We ran HSE06 hybrid DFT on Cd2HgS2Te [No. 156] (remark: doubtful: the gap is so narrow that the bands may be inverted) and found that its m_e* is 0.06 m₀.
We ran optB88-vdW on Al3Ga2P3Se3 [No. 25] and found that its m_e* is 0.41 m₀.
We ran r2SCAN meta-GGA on scandium(III) selenide [No. 148] and found that its m_e* is 1.09 m₀.
When Rb2AgZrOF5 [I4mm] is calculated with DFT (PBEsol), the m_e* is 0.56 m₀.
When ZrGe2N4 [No. 160] is calculated with AK13, the m_e* is 0.17 m₀.
We ran DFT (PBEsol) on the beryllium carbide Be2C3 [No. 58] and found that its m_e* is 0.35 m₀.
We ran DFT (PBEsol) on Cs2Ge2BrCl5 [Cm] and found that its m_e* is 0.85 m₀.
We ran DFT (PBEsol) on Zn4SeTe3 [No. 156] and found that its m_e* is 0.10 m₀.